Computed values

compound	space group	method	result
LiSc2Ti2N5	P41	r2SCAN	shear modulus 145 GPa; Young's modulus 348 GPa
Ba$_3$Sn$_2$Te$_6$	R-3c	HSE06	volume 41 Å³/atom
LiPt$_5$Cu$_3$	P-3m1	r2SCAN	magnetic moment 0.0 μB/atom
TlMg$_{11}$Se$_8$S$_4$	P1	HSEsol	magnetic moment 0.0 μB/atom
Bi2TeO6	P42/mnm	r2SCAN	formation energy -1.2 eV/atom
GaAlTe$_2$	P-1	r2SCAN+rVV10	bulk modulus 22 GPa
LiHgZn$_7$GaSe$_2$S$_8$	P2$_1$	r2SCAN+rVV10	theoretical least direct gap 1.49 eV
MgAl10O16	R3m	r2SCAN	density 3.64 g/cm³; energy above competing phases 29 meV/atom; cohesive energy 6.34 eV/atom